Relaxed structures from a DFT study of interstitial N at the threading edge (a-type) dislocation in AlN (P63mc)

They can include metastable forms and reference structures, such as a clean host or a free molecule. Learned potentials proposed many of the starting structures, and made any amorphous part.

The defect in the dipole's cell (Al340N341, net moment 1 μB), relaxed in r2SCAN:
681
Lattice="26.4386 0 -0.0002 1.6211 26.9622 -0.0001 0 0 9.9566" pbc="T T T"
Al 25.055 16.427 0.012
Al 1.518 16.684 0.007
Al 4.467 16.875 -0.001
Al 23.438 19.031 0.048
Al 26.281 19.327 0.033
Al 2.835 19.514 0.01
Al 27.352 22.076 0.014
Al 4.17 22.232 -0.001
Al 25.52 24.574 0.003
Al 23.995 21.874 0.074
N 8.979 9.059 1.82
N 19.308 16.45 1.844
N 20.848 19.06 1.835
N 18.032 19.364 1.842
N 18.922 0.194 1.895
N 22.189 0.169 1.902
N 15.616 0.346 1.891
N 25.494 0.273 1.903
N 2.378 0.433 1.901
N 12.294 0.545 1.893
N 5.701 0.598 1.9
N 8.996 0.656 1.897
N 20.571 2.827 1.894
N 23.809 2.843 1.897
N 0.645 2.948 1.899
N 17.328 2.898 1.893
N 3.962 3.112 1.9
N 14.034 3.06 1.894
N 7.326 3.308 1.901
N 10.68 3.282 1.898
N 19.009 5.519 1.89
N 22.189 5.487 1.891
N 25.379 5.534 1.895
N 15.806 5.63 1.894
N 2.168 5.66 1.9
N 12.53 5.838 1.902
N 5.466 5.876 1.907
N 8.985 6.245 1.93
N 20.658 8.19 1.882
N 23.723 8.194 1.885
N 17.614 8.28 1.88
N 26.775 8.292 1.887
N 3.333 8.48 1.883
N 14.624 8.456 1.876
N 11.749 8.731 1.855
N 6.203 8.766 1.857
N 22.189 10.889 1.875
N 19.207 10.952 1.871
N 25.173 10.957 1.881
N 1.678 11.143 1.884
N 16.266 11.132 1.871
N 4.582 11.388 1.876
N 13.365 11.367 1.867
N 7.482 11.626 1.858
N 10.475 11.616 1.856
N 20.711 13.609 1.862
N 23.662 13.611 1.873
N 17.797 13.803 1.864
N 26.577 13.809 1.885
N 3.049 14.043 1.885
N 14.891 14.034 1.868
N 5.98 14.245 1.875
N 11.968 14.238 1.866
N 8.976 14.312 1.868
N 22.183 16.24 1.852
N 25.051 16.456 1.89
N 1.512 16.705 1.894
N 16.417 16.708 1.862
N 4.461 16.89 1.886
N 13.477 16.892 1.867
N 7.462 16.987 1.878
N 10.483 16.987 1.873
N 23.468 19.108 1.891
N 26.311 19.35 1.909
N 2.848 19.522 1.896
N 15.073 19.54 1.863
N 5.896 19.635 1.888
N 12.042 19.645 1.874
N 8.972 19.678 1.881
N 20.246 21.873 1.866
N 24.04 21.851 1.948
N 16.97 22.097 1.865
N 27.37 22.059 1.913
N 4.176 22.218 1.901
N 7.38 22.311 1.892
N 10.566 22.324 1.886
N 13.753 22.252 1.878
N 22.167 24.438 1.909
N 18.817 24.597 1.883
N 25.525 24.555 1.916
N 2.42 24.73 1.906
N 15.496 24.799 1.885
N 5.716 24.885 1.899
N 12.224 24.936 1.889
N 8.977 24.965 1.894
Al 22.034 20.648 2.046
Al 19.36 18.23 2.437
Al 18.53 21.115 2.414
Al 15.311 21.318 2.449
Al 20.447 23.651 2.446
Al 17.106 23.883 2.45
Al 18.937 2.004 2.471
Al 22.189 1.977 2.475
Al 15.652 2.149 2.469
Al 25.466 2.07 2.478
Al 2.335 2.226 2.479
Al 5.672 2.402 2.477
Al 12.326 2.352 2.471
Al 8.999 2.472 2.474
Al 20.591 4.625 2.475
Al 23.792 4.641 2.478
Al 0.581 4.74 2.481
Al 17.385 4.697 2.474
Al 3.856 4.9 2.482
Al 14.132 4.854 2.476
Al 7.226 5.103 2.497
Al 10.79 5.072 2.5
Al 19.106 7.315 2.478
Al 22.191 7.282 2.479
Al 25.281 7.329 2.483
Al 16.051 7.425 2.478
Al 1.908 7.451 2.486
Al 4.901 7.64 2.486
Al 13.06 7.609 2.481
Al 7.715 7.943 2.493
Al 10.225 7.914 2.487
Al 20.68 9.98 2.477
Al 23.699 9.984 2.481
Al 17.683 10.075 2.474
Al 26.701 10.086 2.485
Al 3.213 10.277 2.482
Al 14.736 10.257 2.472
Al 6.112 10.539 2.477
Al 11.836 10.511 2.47
Al 8.976 10.758 2.471
Al 19.204 12.735 2.47
Al 22.186 12.666 2.477
Al 25.17 12.738 2.485
Al 1.663 12.938 2.485
Al 16.276 12.928 2.467
Al 4.575 13.174 2.481
Al 13.368 13.158 2.469
Al 7.494 13.376 2.479
Al 10.456 13.368 2.475
Al 20.692 15.373 2.464
Al 23.669 15.372 2.484
Al 17.792 15.593 2.458
Al 26.573 15.598 2.49
Al 3.042 15.835 2.488
Al 14.892 15.83 2.465
Al 5.986 16.019 2.483
Al 11.957 16.014 2.472
Al 8.973 16.082 2.477
Al 22.175 17.972 2.468
Al 24.957 18.244 2.492
Al 1.416 18.498 2.497
Al 16.498 18.506 2.453
Al 4.404 18.675 2.486
Al 13.529 18.679 2.465
Al 7.445 18.768 2.478
Al 10.499 18.769 2.472
Al 25.78 21.098 2.473
Al 2.607 21.298 2.481
Al 5.805 21.418 2.478
Al 12.138 21.43 2.464
Al 8.976 21.463 2.472
Al 23.882 23.628 2.486
Al 27.239 23.842 2.484
Al 4.104 24.004 2.48
Al 13.827 24.042 2.462
Al 7.363 24.101 2.475
Al 10.592 24.115 2.469
Al 22.171 26.269 2.471
Al 18.86 26.4 2.461
Al 25.484 26.357 2.477
Al 2.371 26.521 2.48
Al 15.538 26.598 2.464
Al 5.691 26.679 2.476
Al 12.245 26.738 2.468
Al 8.979 26.765 2.473
N 21.601 20.755 4.066
N 7.685 7.847 4.344
N 10.258 7.828 4.342
N 8.975 10.728 4.329
N 20.687 15.353 4.342
N 17.777 15.567 4.347
N 22.193 17.945 4.326
N 19.337 18.188 4.315
N 16.493 18.484 4.347
N 18.937 2.023 4.383
N 22.191 1.998 4.387
N 25.468 2.097 4.388
N 15.649 2.174 4.382
N 2.337 2.256 4.389
N 5.676 2.43 4.392
N 12.32 2.379 4.387
N 8.998 2.496 4.389
N 20.593 4.637 4.38
N 17.388 4.71 4.379
N 23.792 4.656 4.382
N 0.577 4.759 4.384
N 3.851 4.922 4.388
N 14.136 4.873 4.383
N 7.237 5.133 4.394
N 10.769 5.108 4.391
N 19.111 7.313 4.37
N 22.191 7.283 4.372
N 25.276 7.329 4.374
N 1.893 7.443 4.373
N 16.065 7.415 4.367
N 4.868 7.614 4.365
N 13.09 7.583 4.361
N 20.679 9.971 4.365
N 23.702 9.975 4.369
N 17.678 10.059 4.362
N 26.706 10.072 4.372
N 14.73 10.235 4.362
N 3.219 10.256 4.37
N 6.115 10.509 4.356
N 11.832 10.482 4.353
N 19.194 12.717 4.355
N 22.187 12.653 4.361
N 25.182 12.72 4.37
N 1.681 12.914 4.374
N 16.261 12.905 4.357
N 13.353 13.135 4.357
N 4.589 13.152 4.368
N 10.447 13.347 4.351
N 7.501 13.355 4.354
N 23.682 15.351 4.362
N 26.597 15.565 4.377
N 3.057 15.814 4.378
N 14.88 15.808 4.355
N 5.995 16.004 4.368
N 11.948 15.998 4.358
N 8.973 16.07 4.362
N 25.019 18.183 4.373
N 1.431 18.478 4.389
N 4.41 18.667 4.381
N 13.526 18.668 4.36
N 7.447 18.765 4.373
N 10.498 18.765 4.367
N 18.48 21.116 4.352
N 25.855 21.1 4.416
N 2.617 21.307 4.399
N 15.307 21.323 4.367
N 5.806 21.428 4.387
N 12.139 21.437 4.372
N 8.977 21.472 4.378
N 20.442 23.691 4.368
N 23.899 23.666 4.412
N 17.101 23.908 4.371
N 27.246 23.872 4.404
N 4.107 24.029 4.393
N 7.364 24.121 4.385
N 10.592 24.133 4.379
N 13.825 24.062 4.375
N 22.174 26.287 4.391
N 18.856 26.43 4.379
N 25.488 26.391 4.393
N 2.376 26.554 4.392
N 15.533 26.627 4.38
N 5.694 26.709 4.39
N 8.98 26.789 4.386
N 12.242 26.761 4.382
Al 12.541 5.845 4.937
Al 5.451 5.884 4.941
Al 8.978 6.302 4.861
Al 8.978 8.999 4.941
Al 16.408 16.685 4.95
Al 20.842 18.997 4.912
Al 18.041 19.34 4.944
Al 20.141 21.903 4.908
Al 18.92 0.216 4.957
Al 22.193 0.194 4.964
Al 25.499 0.305 4.969
Al 15.611 0.374 4.955
Al 2.382 0.465 4.968
Al 5.703 0.623 4.963
Al 12.29 0.569 4.955
Al 8.995 0.677 4.958
Al 20.571 2.845 4.962
Al 17.327 2.918 4.957
Al 23.81 2.865 4.964
Al 0.646 2.974 4.965
Al 3.962 3.139 4.962
Al 14.033 3.084 4.955
Al 7.326 3.333 4.953
Al 10.679 3.309 4.95
Al 19.014 5.527 4.959
Al 22.19 5.497 4.962
Al 25.376 5.546 4.963
Al 15.816 5.638 4.954
Al 2.158 5.672 4.959
Al 20.659 8.188 4.964
Al 23.722 8.192 4.967
Al 17.617 8.272 4.962
Al 26.773 8.286 4.969
Al 14.63 8.439 4.961
Al 3.327 8.464 4.968
Al 6.208 8.729 4.958
Al 11.745 8.696 4.953
Al 19.2 10.939 4.963
Al 22.189 10.879 4.968
Al 25.179 10.943 4.972
Al 1.689 11.122 4.972
Al 16.256 11.111 4.96
Al 13.352 11.343 4.958
Al 4.595 11.363 4.968
Al 7.492 11.596 4.962
Al 10.463 11.586 4.959
Al 20.705 13.594 4.962
Al 23.669 13.593 4.974
Al 17.782 13.781 4.956
Al 26.595 13.78 4.977
Al 3.066 14.019 4.974
Al 14.875 14.011 4.956
Al 5.994 14.224 4.969
Al 11.954 14.217 4.96
Al 8.976 14.295 4.963
Al 22.182 16.221 4.966
Al 19.297 16.42 4.952
Al 25.075 16.41 4.986
Al 1.527 16.681 4.983
Al 4.471 16.874 4.977
Al 13.47 16.874 4.959
Al 7.467 16.977 4.97
Al 10.48 16.977 4.964
Al 26.32 19.326 5.002
Al 2.851 19.515 4.987
Al 15.08 19.528 4.955
Al 5.897 19.634 4.976
Al 12.045 19.641 4.962
Al 8.974 19.678 4.968
N 22.661 20.744 4.964
Al 24.228 21.909 5.037
Al 16.954 22.113 4.95
Al 27.4 22.082 4.991
Al 4.182 22.235 4.978
Al 7.383 22.324 4.969
Al 10.568 22.335 4.962
Al 13.753 22.263 4.956
Al 22.175 24.46 4.962
Al 18.809 24.628 4.952
Al 25.54 24.598 4.979
Al 2.426 24.763 4.976
Al 15.493 24.823 4.952
Al 5.719 24.91 4.969
Al 8.979 24.984 4.963
Al 12.223 24.955 4.958
Al 23.528 18.943 5.055
N 11.749 8.731 6.833
N 6.203 8.766 6.835
N 8.979 9.059 6.799
N 19.208 10.954 6.85
N 13.365 11.368 6.846
N 7.482 11.626 6.837
N 10.476 11.616 6.834
N 20.714 13.614 6.839
N 17.802 13.812 6.844
N 14.893 14.036 6.846
N 11.969 14.239 6.845
N 8.977 14.312 6.847
N 22.189 16.245 6.825
N 19.326 16.472 6.832
N 16.424 16.711 6.838
N 13.481 16.892 6.846
N 20.914 19.128 6.759
N 18.058 19.368 6.824
N 15.086 19.538 6.843
N 20.347 21.85 6.794
N 18.924 0.192 6.872
N 22.192 0.169 6.879
N 15.62 0.342 6.87
N 25.494 0.272 6.882
N 2.378 0.433 6.88
N 12.295 0.544 6.872
N 5.701 0.598 6.878
N 8.997 0.656 6.876
N 20.571 2.826 6.872
N 23.809 2.843 6.875
N 0.646 2.947 6.877
N 17.328 2.897 6.871
N 3.963 3.112 6.878
N 14.035 3.059 6.873
N 7.326 3.308 6.879
N 10.681 3.281 6.876
N 19.009 5.519 6.869
N 22.189 5.487 6.87
N 25.379 5.534 6.873
N 15.807 5.63 6.872
N 2.168 5.66 6.878
N 12.531 5.838 6.88
N 5.466 5.876 6.886
N 8.984 6.246 6.909
N 20.658 8.191 6.86
N 23.723 8.194 6.863
N 17.614 8.281 6.858
N 26.775 8.292 6.865
N 3.333 8.48 6.861
N 14.625 8.457 6.855
N 22.189 10.89 6.854
N 25.173 10.957 6.859
N 1.679 11.143 6.862
N 16.268 11.134 6.851
N 4.583 11.387 6.854
N 23.663 13.612 6.851
N 26.579 13.807 6.864
N 3.049 14.042 6.863
N 5.981 14.245 6.853
N 25.058 16.454 6.868
N 1.515 16.704 6.872
N 4.462 16.89 6.864
N 7.464 16.987 6.857
N 10.485 16.988 6.851
N 23.514 19.081 6.894
N 26.322 19.348 6.885
N 2.854 19.524 6.875
N 5.898 19.636 6.867
N 12.047 19.645 6.853
N 8.974 19.678 6.86
Al 22.264 20.653 6.904
N 24.082 21.851 6.93
N 16.995 22.091 6.858
N 27.375 22.057 6.9
N 4.178 22.218 6.881
N 13.761 22.25 6.86
N 7.382 22.311 6.871
N 10.569 22.323 6.865
N 22.183 24.439 6.878
N 18.83 24.584 6.866
N 25.528 24.554 6.893
N 2.422 24.73 6.885
N 15.501 24.795 6.864
N 5.717 24.885 6.878
N 12.226 24.935 6.868
N 8.978 24.965 6.873
Al 18.938 2.002 7.449
Al 15.654 2.146 7.448
Al 12.327 2.351 7.45
Al 11.837 10.511 7.448
Al 8.977 10.758 7.45
Al 19.207 12.738 7.448
Al 16.28 12.933 7.446
Al 13.37 13.159 7.447
Al 20.701 15.377 7.445
Al 17.804 15.607 7.439
Al 14.899 15.832 7.442
Al 11.96 16.015 7.45
Al 22.18 17.975 7.446
Al 19.417 18.27 7.408
Al 16.52 18.507 7.434
Al 13.537 18.679 7.444
Al 18.59 21.112 7.399
Al 15.325 21.315 7.432
Al 12.142 21.429 7.444
Al 20.481 23.634 7.411
Al 17.114 23.88 7.432
Al 13.83 24.041 7.441
Al 10.593 24.115 7.448
Al 22.174 26.269 7.446
Al 18.867 26.393 7.442
Al 15.541 26.595 7.443
Al 12.246 26.737 7.447
Al 22.19 1.978 7.454
Al 25.466 2.07 7.458
Al 2.335 2.226 7.458
Al 5.672 2.402 7.455
Al 8.999 2.472 7.452
Al 20.591 4.625 7.454
Al 23.792 4.641 7.456
Al 0.581 4.74 7.459
Al 17.385 4.696 7.452
Al 3.856 4.9 7.461
Al 14.133 4.854 7.454
Al 7.226 5.103 7.475
Al 10.791 5.072 7.478
Al 19.106 7.315 7.456
Al 22.191 7.282 7.458
Al 25.281 7.329 7.461
Al 16.051 7.425 7.457
Al 1.908 7.451 7.464
Al 4.901 7.64 7.465
Al 13.06 7.609 7.459
Al 7.715 7.943 7.471
Al 10.226 7.914 7.466
Al 20.68 9.981 7.455
Al 23.699 9.984 7.46
Al 17.684 10.076 7.453
Al 26.701 10.086 7.463
Al 3.214 10.277 7.461
Al 14.737 10.258 7.451
Al 6.112 10.538 7.455
Al 22.187 12.667 7.455
Al 25.17 12.738 7.463
Al 1.665 12.937 7.464
Al 4.576 13.174 7.459
Al 7.494 13.376 7.457
Al 10.457 13.368 7.453
Al 23.671 15.373 7.464
Al 26.578 15.594 7.472
Al 3.044 15.834 7.466
Al 5.988 16.019 7.461
Al 8.975 16.082 7.455
Al 24.993 18.227 7.502
Al 1.425 18.497 7.477
Al 4.407 18.675 7.466
Al 7.447 18.768 7.457
Al 10.502 18.769 7.451
Al 25.798 21.087 7.485
Al 2.61 21.297 7.466
Al 5.806 21.418 7.458
Al 8.977 21.463 7.451
Al 23.885 23.636 7.467
Al 27.241 23.842 7.465
Al 4.105 24.004 7.46
Al 7.363 24.101 7.454
Al 25.484 26.357 7.46
Al 2.372 26.521 7.459
Al 5.691 26.679 7.455
Al 8.979 26.765 7.451
N 19.111 7.312 9.348
N 16.065 7.415 9.345
N 4.868 7.614 9.344
N 13.091 7.583 9.339
N 7.685 7.847 9.322
N 10.258 7.828 9.32
N 20.678 9.971 9.343
N 23.702 9.975 9.347
N 17.678 10.06 9.34
N 14.731 10.236 9.34
N 3.218 10.257 9.349
N 6.115 10.509 9.335
N 11.832 10.482 9.331
N 8.975 10.728 9.307
N 19.195 12.717 9.333
N 22.187 12.652 9.339
N 25.182 12.72 9.348
N 16.265 12.91 9.335
N 13.355 13.136 9.336
N 4.588 13.153 9.347
N 10.447 13.348 9.329
N 7.5 13.356 9.333
N 20.69 15.348 9.321
N 23.68 15.347 9.34
N 17.79 15.581 9.324
N 14.887 15.811 9.334
N 5.992 16.006 9.347
N 11.95 16 9.336
N 8.973 16.071 9.34
N 22.18 17.922 9.291
N 19.404 18.228 9.288
N 16.521 18.489 9.326
N 13.538 18.669 9.338
N 10.501 18.765 9.345
N 18.599 21.117 9.334
N 15.335 21.321 9.346
N 20.477 23.672 9.341
N 17.114 23.904 9.347
N 18.936 2.024 9.361
N 22.192 1.998 9.365
N 25.466 2.093 9.366
N 15.651 2.171 9.36
N 2.336 2.254 9.367
N 5.675 2.429 9.37
N 12.321 2.377 9.365
N 8.998 2.495 9.368
N 20.593 4.637 9.358
N 17.388 4.71 9.357
N 23.792 4.655 9.36
N 0.577 4.757 9.363
N 3.85 4.921 9.367
N 14.136 4.872 9.362
N 7.237 5.133 9.373
N 10.77 5.107 9.369
N 22.191 7.283 9.351
N 25.276 7.329 9.353
N 1.892 7.443 9.351
N 26.706 10.072 9.35
N 1.677 12.918 9.353
N 26.583 15.577 9.358
N 3.05 15.817 9.356
N 24.965 18.207 9.372
N 1.406 18.483 9.369
N 4.4 18.668 9.361
N 7.444 18.765 9.352
N 25.753 21.092 9.414
N 2.591 21.305 9.381
N 5.799 21.428 9.366
N 12.146 21.436 9.351
N 8.977 21.472 9.357
N 23.863 23.658 9.389
N 27.232 23.865 9.381
N 4.102 24.026 9.372
N 7.363 24.12 9.364
N 10.594 24.132 9.358
N 13.831 24.059 9.353
N 22.172 26.295 9.368
N 18.863 26.421 9.358
N 25.482 26.378 9.374
N 2.372 26.549 9.371
N 15.536 26.622 9.358
N 5.693 26.707 9.369
N 8.98 26.788 9.364
N 12.243 26.76 9.361
Al 8.978 6.302 9.839
N 22.145 20.735 9.84
Al 18.919 0.218 9.936
Al 22.192 0.194 9.943
Al 25.495 0.299 9.947
Al 15.615 0.369 9.932
Al 2.38 0.462 9.946
Al 5.702 0.622 9.941
Al 12.292 0.567 9.933
Al 8.996 0.676 9.936
Al 20.571 2.844 9.939
Al 17.327 2.918 9.936
Al 23.81 2.864 9.942
Al 0.645 2.972 9.943
Al 3.961 3.138 9.94
Al 14.034 3.082 9.933
Al 7.326 3.333 9.932
Al 10.679 3.309 9.928
Al 19.013 5.527 9.937
Al 22.19 5.497 9.941
Al 25.376 5.546 9.941
Al 15.816 5.638 9.932
Al 2.157 5.672 9.937
Al 12.541 5.845 9.915
Al 5.45 5.884 9.919
Al 20.659 8.188 9.942
Al 23.722 8.192 9.945
Al 17.617 8.273 9.94
Al 26.773 8.286 9.947
Al 14.631 8.44 9.939
Al 3.326 8.465 9.947
Al 6.207 8.729 9.936
Al 11.746 8.696 9.931
Al 8.978 8.999 9.92
Al 19.2 10.94 9.941
Al 22.189 10.879 9.946
Al 16.257 11.114 9.937
Al 13.353 11.344 9.937
Al 4.595 11.364 9.946
Al 7.492 11.596 9.941
Al 10.463 11.586 9.937
Al 20.705 13.593 9.941
Al 17.787 13.789 9.932
Al 14.877 14.013 9.934
Al 5.993 14.225 9.948
Al 11.955 14.218 9.938
Al 8.976 14.296 9.941
Al 22.183 16.218 9.947
Al 19.316 16.443 9.919
Al 16.416 16.689 9.929
Al 13.474 16.875 9.936
Al 7.465 16.977 9.948
Al 10.482 16.977 9.942
Al 18.083 19.344 9.917
Al 15.098 19.527 9.932
Al 12.051 19.641 9.939
Al 8.974 19.677 9.946
Al 17.002 22.107 9.918
Al 7.38 22.323 9.947
Al 10.571 22.334 9.94
Al 13.766 22.261 9.932
Al 22.171 24.473 9.943
Al 18.825 24.61 9.924
Al 15.499 24.817 9.93
Al 5.717 24.907 9.948
Al 8.979 24.983 9.941
Al 12.225 24.953 9.936
Al 25.179 10.943 9.951
Al 1.688 11.125 9.95
Al 23.668 13.592 9.953
Al 26.59 13.787 9.955
Al 3.064 14.021 9.952
Al 20.917 19.04 9.953
Al 5.892 19.634 9.954
Al 20.33 21.889 9.955
Al 2.418 24.756 9.954
